Simulation summary

Q: What does r²SCAN+rVV10 give for the SrCuAs(0001)/Mg4Nb2O9(0001) interface?
A: The work of separation is 1.47 J/m^2, the shortest film–substrate distance is 2.44 angstrom and the potential step due to the interface dipole is -0.739 eV.

Task: estimate the r²SCAN+rVV10 result for the In(110)/HfGe2(010) interface.
Answer: work of separation 1.68 J/m^2, shortest film–substrate distance 2.82 angstrom and Φ(film) − Φ(substrate) 0.195 eV

Task: estimate the r²SCAN+rVV10 result for the ScPdSb(110)/Na2S5(110) interface.
Answer: work of separation 1.55 J/m^2, shortest film–substrate distance 2.44 angstrom and potential step due to the interface dipole 0.678 eV

Q: What does r²SCAN+rVV10 give for the Y2C(0001)/NbPd3(112) interface, coincidence cell 3?
A: The work of separation is 3.28 J/m^2, the shortest film–substrate distance is 2.76 angstrom and the Φ(film) − Φ(substrate) is -0.937 eV.

Task: estimate the r²SCAN+rVV10 result for the HoTl(110)/Ni3S2(10-11) interface.
Answer: work of separation 2.16 J/m^2, shortest film–substrate distance 2.58 angstrom and Φ(film) − Φ(substrate) -0.830 eV

Task: estimate the r²SCAN+rVV10 result for ZrTe2 in bilayer form (remark: this method failed a lab check: work of separation).
Answer: work of separation 0.328 J/m^2

Q: What does r²SCAN+rVV10 give for the Ni3Se2(10-11)/Ca4Bi2O(001) interface (remark: this method failed a lab check: work of separation)?
A: The work of separation is 0.771 J/m^2.

Task: estimate the r²SCAN+rVV10 result for the cubic GaN(110)/Ag2SO4(011) interface.
Answer: work of separation 1.40 J/m^2, shortest film–substrate distance 2.04 angstrom and potential step due to the interface dipole 0.708 eV

Q: What does r²SCAN+rVV10 give for R-3m KDyS2(0001) on Fd-3m Si(110), fit 2?
A: The work of separation is 0.349 J/m^2, the shortest film–substrate distance is 3.35 angstrom and the potential step due to the interface dipole is -3.02 eV.

Task: estimate the r²SCAN+rVV10 result for the Sn(100)/ZrB2(10-11) interface.
Answer: work of separation 1.89 J/m^2, shortest film–substrate distance 2.31 angstrom and Φ(film) − Φ(substrate) -0.0421 eV

Q: What does r²SCAN+rVV10 give for Fd-3m ZnFe2O4(110) on Fd-3m Mg2GeO4(110)?
A: The work of separation is 4.05 J/m^2, the shortest film–substrate distance is 1.76 angstrom and the potential step due to the interface dipole is 0.00332 eV.

Q: What does r²SCAN+rVV10 give for the CuCl(110)/Al4CO4(110) interface?
A: The work of separation is 0.638 J/m^2, the shortest film–substrate distance is 1.85 angstrom and the potential step due to the interface dipole is -0.189 eV.